{"formula": "UIrSn", "sg": "P-62m, no. 189", "case": "neutral Ir on the U site (IrU), 27 atoms/cell", "xc": "PBEsol", "mean density of states in a window of roughly ±0.4 eV centred on EF [states/eV per atom]": 1.600, "near-EF spin polarization [%]": 62.59, "cell spin magnetic moment [Bohr magnetons]": 12.67, "largest local spin magnetic moment μ_spin [Bohr magnetons]": 1.681}
{"formula": "ScIn2S4", "sg": "Imma, no. 74", "case": "neutral Sc on the In site (ScIn) (4-fold site), 28 atoms/cell", "xc": "HSE06", "mean density of states in a window of roughly ±0.4 eV centred on EF [states/eV per atom]": 0.320}